Calculations on the Br + Os system (two neutral atoms in free space) (lowest potential curve found, separated-atom asymptote set to zero) with scalar-relativistic Hartree-Fock (remark: not checked against measurements; lacks spin-orbit coupling, which matters here) yield an interaction energy at a separation of 1.8 Å of 4.543 eV, an interaction energy at a separation of 2 Å of 0.473 eV and an interaction energy at a separation of 2.2 Å of -1.550 eV.

Calculations on the Co + Sr system (two neutral atoms in free space) (lowest potential curve found, separated-atom asymptote set to zero) with scalar-relativistic r2SCAN (remark: not checked against measurements) yield an interaction energy at a separation of 0.25 Å of 10458.2 eV, an interaction energy at a separation of 0.3 Å of 6891.7 eV, an interaction energy at a separation of 0.35 Å of 4564.5 eV, an interaction energy at a separation of 0.4 Å of 3158.1 eV, an interaction energy at a separation of 0.45 Å of 2269.0 eV and an interaction energy at a separation of 0.5 Å of 1657.8 eV.

With scalar-relativistic CCSD(T), we obtain for the K + Nb system (two neutral atoms in free space) (lowest potential curve found, separated-atom asymptote set to zero) (remark: not checked against measurements; less sure, as one determinant describes the pair poorly) an interaction energy at a separation of 2 Å of 2.361 eV, an interaction energy at a separation of 2.2 Å of 1.033 eV, an interaction energy at a separation of 2.4 Å of 0.275 eV and an interaction energy at a separation of 2.6 Å of -0.332 eV.

With scalar-relativistic Hartree-Fock, we obtain for the Al + Au system (two neutral atoms in free space) (lowest potential curve found, separated-atom asymptote set to zero) (remark: not checked against measurements) an interaction energy at a separation of 0.25 Å of 9639.2 eV, an interaction energy at a separation of 0.3 Å of 6177.6 eV, an interaction energy at a separation of 0.35 Å of 4162.0 eV, an interaction energy at a separation of 0.4 Å of 2906.7 eV, an interaction energy at a separation of 0.45 Å of 2074.0 eV and an interaction energy at a separation of 0.5 Å of 1504.8 eV.

Calculations on the Ti + Zr system (two neutral atoms in free space) (lowest potential curve found, separated-atom asymptote set to zero) with scalar-relativistic MP2 (remark: not checked against measurements; far from CCSD(T), as second order isn't enough) yield an interaction energy at a separation of 1.3 Å of 24.02 eV, an interaction energy at a separation of 1.4 Å of 12.51 eV, an interaction energy at a separation of 1.5 Å of 5.334 eV and an interaction energy at a separation of 1.8 Å of -3.380 eV.

With scalar-relativistic Hartree-Fock, we obtain for an isolated pair of neutral La and Hf atoms (lowest electronic state found, relative to the separate atoms) (remark: not checked against measurements; lacks spin-orbit coupling, which matters here) an interaction energy at a separation of 1.8 Å of 12.43 eV, an interaction energy at a separation of 2 Å of 5.115 eV, an interaction energy at a separation of 2.2 Å of 1.970 eV and an interaction energy at a separation of 2.4 Å of 0.733 eV.

Calculations on the Cu + In system (two neutral atoms in free space) (lowest potential curve found, separated-atom asymptote set to zero) with scalar-relativistic LDA (remark: not checked against measurements) yield an interaction energy at a separation of 0.3 Å of 8831.4 eV, an interaction energy at a separation of 0.35 Å of 5924.5 eV, an interaction energy at a separation of 0.4 Å of 4128.2 eV, an interaction energy at a separation of 0.45 Å of 2976.3 eV, an interaction energy at a separation of 0.5 Å of 2128.6 eV and an interaction energy at a separation of 0.6 Å of 1124.3 eV.

Calculations on the Sc + Pb system (two neutral atoms in free space) (lowest potential curve found, separated-atom asymptote set to zero) with scalar-relativistic r2SCAN (remark: not checked against measurements) yield an interaction energy at a separation of 0.7 Å of 762.1 eV, an interaction energy at a separation of 0.8 Å of 461.7 eV and an interaction energy at a separation of 0.9 Å of 292.2 eV.

With scalar-relativistic CCSD(T), we obtain for the K + In system (two neutral atoms in free space) (lowest potential curve found, separated-atom asymptote set to zero) (remark: not checked against measurements) an interaction energy at a separation of 0.7 Å of 573.0 eV, an interaction energy at a separation of 0.8 Å of 347.9 eV, an interaction energy at a separation of 0.9 Å of 222.2 eV, an interaction energy at a separation of 1 Å of 148.0 eV, an interaction energy at a separation of 1.1 Å of 101.3 eV and an interaction energy at a separation of 1.2 Å of 70.22 eV.

With scalar-relativistic CCSD(T), we obtain for the C + Ta system (two neutral atoms in free space) (lowest potential curve found, separated-atom asymptote set to zero) (remark: not checked against measurements; lacks spin-orbit coupling, which matters here) an interaction energy at a separation of 1.4 Å of -1.184 eV and an interaction energy at a separation of 1.5 Å of -3.511 eV.

With scalar-relativistic ωB97M-V, we obtain for the Be + Sc system (two neutral atoms in free space) (lowest potential curve found, separated-atom asymptote set to zero) (remark: not checked against measurements) an interaction energy at a separation of 1.3 Å of 7.587 eV, an interaction energy at a separation of 1.4 Å of 5.727 eV, an interaction energy at a separation of 1.5 Å of 4.442 eV, an interaction energy at a separation of 1.6 Å of 3.402 eV, an interaction energy at a separation of 1.8 Å of 1.983 eV and an interaction energy at a separation of 2 Å of 0.881 eV.

With scalar-relativistic LDA, we obtain for the Ne + Ir system (two neutral atoms in free space) (lowest potential curve found, separated-atom asymptote set to zero) (remark: not checked against measurements) an interaction energy at a separation of 0.6 Å of 614.7 eV, an interaction energy at a separation of 0.7 Å of 350.7 eV and an interaction energy at a separation of 0.8 Å of 210.3 eV.